According to TM, Cu3Mo13 (space group Amm2, No. 38) has a density of states within about 0.4 eV of the Fermi level of 0.816 states/eV per atom.